The (102) facet of tetragonal Ni₄DyP₃ [P4/mmm, #123] was studied in PET-MAD, on structures that it relaxed and DFT didn't (remark: on (102), nearest to Ni), where its energy of CH4's fragments side by side by a learned potential, which relaxed the structures equals 0.84 eV.

Within r2SCAN, CsLa3O5 [Pnma] is found to have a formation energy of -3.24 eV per atom.

Within r2SCAN+rVV10, KNa3Al4S6 [C2/m] is found to have a formation energy of -1.29 eV per atom.

Within r2SCAN, the (001) facet of orthorhombic ZnZr₃N [Cmcm, #63] is found to have a surface energy of 1.97 J/m².

Within r2SCAN, the (211) surface of MgCdSn2As4 [I-4] is found to have a surface energy of 0.69 J/m².

tetragonal HfSeI [P4₂/mmc, #131] was studied in r2SCAN, where its formation energy equals -1.24 eV per atom.

Within r2SCAN, tetragonal ZnTc₂Ti₃ [P4/mmm, #123] is found to have a calculated band gap of 0.00 eV.

Within the study of a defect (r2SCAN, against HSE06's band edges, with one trapped carrier's self-interaction removed), Li on Ir's site in Sc3IrO6 [R-3] is found to have a defect's formation energy in mid-gap, under the growth that favours it of -2.20 eV and a defect's formation energy in mid-gap on its cheapest site, under the growth that favours it of -2.20 eV.